{"compound": "substitutional defect Te_S in an unsupported 1T-SnS2 sheet one monolayer thick", "method": "r²SCAN+rVV10 with spin–orbit coupling", "remark": "such values missed their lab check", "ε(2+/0) − Ev [eV]": -0.03, "Ec − ε(2+/0) [eV]": 1.99, "vacuum-aligned ε(+2/0) [eV]": -7.14}